r2SCAN on HSE06 geometries run on 4H-silicon carbide in #186, Ni on the Si site, 4H polytype, charge 0, spin 1, on the hexagonal site of Si, about Cs symmetry, nucleus: C with 3 Si at 1.87 to 1.91 Å and 1 Ni at 1.95 Å, 1.95 Å from the atom with the most spin, mean of 2 alike finished: net spin on the atom (in its Voronoi cell) = 0.056 electrons